Simulation summary

## fragmentation of adsorbed CH3NH into CH3 and NH adspecies on Al-terminated Al3Ti(110)
harmonic transition-state theory on rev-vdW-DF2 results
remark: this method missed its lab check on barriers
200 °C forward rate constant, log10(k/s⁻¹): -3.9
300 °C forward rate constant, log10(k/s⁻¹): -0.8
400 °C forward rate constant, log10(k/s⁻¹): 1.4
lg(k_rev/s⁻¹) at 300 °C, site-normalised, unit coverages: -6.4

## bond scission of adsorbed MoO(OH)Br2 that gives MoO2Br2* and H* on molybdenum (111)
harmonic transition-state theory on optB88-vdW//rev-vdW-DF2 results
remark: the same calculation in rev-vdW-DF2 missed its lab check on barriers; only an estimate, as no saddle converged
200 °C forward rate constant, log10(k/s⁻¹): 8.0
300 °C forward rate constant, log10(k/s⁻¹): 8.9
400 °C forward rate constant, log10(k/s⁻¹): 9.5
lg(k_rev/s⁻¹) at 300 °C, site-normalised, unit coverages: 0.0

## the reaction Ni(EtCp)2* → Ni(EtCp)* + (EtCp)* on Si-terminated NiSi2(111)
harmonic transition-state theory on rev-vdW-DF2 results
remark: this method missed its lab check on barriers; the path may rise further; only an estimate, as no saddle converged
200 °C forward rate constant, log10(k/s⁻¹): 5.4
300 °C forward rate constant, log10(k/s⁻¹): 6.8
400 °C forward rate constant, log10(k/s⁻¹): 7.8
lg(k_rev/s⁻¹) at 300 °C, site-normalised, unit coverages: -10.1
base-10 logarithm of the reactive sticking coefficient at 300 °C: -0.5

## isomerization of adsorbed cyclo[BBB] to adsorbed open-chain BBB on the (211) surface of iridium
harmonic transition-state theory on RPBE//rev-vdW-DF2 results
remark: no saddle, as the path falls straight to the products
200 °C forward rate constant, log10(k/s⁻¹): 12.6
300 °C forward rate constant, log10(k/s⁻¹): 12.6
400 °C forward rate constant, log10(k/s⁻¹): 12.6
log₁₀ of the backward rate constant k_b (s⁻¹) at 300 °C: 6.9

## reaction Mo((CH3)3CN)N* → MoN* + (CH3)3CN* on Mo/N-terminated β-Mo2N(001)
harmonic transition-state theory on r²SCAN+rVV10//rev-vdW-DF2 results
remark: the same calculation in rev-vdW-DF2 missed its lab check on barriers; the program warned about an electronic state
200 °C forward rate constant, log10(k/s⁻¹): 2.3
300 °C forward rate constant, log10(k/s⁻¹): 4.1
400 °C forward rate constant, log10(k/s⁻¹): 5.3

## surface reaction Rh(CH3)(PF3)2* + H* ⟶ Rh(PF3)2* + CH4* on the Rh(111) slab
harmonic transition-state theory on r²SCAN+rVV10//rev-vdW-DF2 results
remark: the same calculation in rev-vdW-DF2 missed its lab check on barriers; the slab's lower magnetic state isn't used
common logarithm of the rate constant of the forward reaction in s⁻¹ per site, at 200 °C and unit coverages: 5.4
common logarithm of the rate constant of the forward reaction in s⁻¹ per site, at 300 °C and unit coverages: 6.8
common logarithm of the rate constant of the forward reaction in s⁻¹ per site, at 400 °C and unit coverages: 7.8
lg(k_rev/s⁻¹) at 300 °C, site-normalised, unit coverages: 6.7

## the reaction Al(iPr-amd)Cl* → AlCl* + iPr-amd* on Al-terminated θ-CuAl2(001), iPr-amd: N,N'-diisopropylacetamidinate
harmonic transition-state theory on RPBE//rev-vdW-DF2 results
200 °C forward rate constant, log10(k/s⁻¹): 7.4
300 °C forward rate constant, log10(k/s⁻¹): 8.5
400 °C forward rate constant, log10(k/s⁻¹): 9.3
lg(k_rev/s⁻¹) at 300 °C, site-normalised, unit coverages: 5.9

## reaction Mo(CO)6* → Mo(CO)5* + CO* on Si-terminated tetragonal MoSi2(112) precovered with 15.7 Si per nm², 1.65 nm² of surface per periodic cell
harmonic transition-state theory on optB88-vdW//rev-vdW-DF2 results
remark: the same calculation in rev-vdW-DF2 missed its lab check on clean surfaces' barriers; the surface itself rearranges; the layer rearranges into a lower form than its reference; the barrier may be far too high, as the path may not begin at the reactant's lowest pose; the search may have missed a lower arrangement of the layer; the layer is metastable; the barrier may be far too high, as the top wasn't joined to the reactant; no saddle, as the path falls straight to the products
200 °C forward rate constant, log10(k/s⁻¹): 6.0
300 °C forward rate constant, log10(k/s⁻¹): 7.1
400 °C forward rate constant, log10(k/s⁻¹): 7.8
lg(k_rev/s⁻¹) at 300 °C, site-normalised, unit coverages: 3.7